Simulation summary

At the r2SCAN+rVV10 level, P21/c HfO2 with 12.5% of the cations replaced by Cr, charge-balanced by O vacancies at 3.12% site concentration (stress-free, one quasi-random Hf28Cr4O62 cell) shows a mean q_B(Cr) of 1.87 e, a mean q_B(Hf) of 2.71 e and a mean q_B(O) of -1.35 e. According to r2SCAN+rVV10, polar Pca2₁ ZrO2 containing Cr on 12.5% of cation sites together with compensating O-site vacancies on 3.12% of O sites (stress-free, one quasi-random Zr28Cr4O62 cell) has a mean q_B(Cr) of 1.88 e, a mean q_B(Zr) of 2.68 e and a mean q_B(O) of -1.33 e. According to r2SCAN+rVV10, P21/c Hf0.5Zr0.5O2 with 12.5% of the cations replaced by Cr, charge-balanced by O vacancies at 3.12% site concentration (stress-free, one quasi-random Hf14Zr14Cr4O62 cell) has a mean q_B(Cr) of 1.86 e, a mean q_B(Hf) of 2.71 e, a mean q_B(Zr) of 2.68 e and a mean q_B(O) of -1.34 e.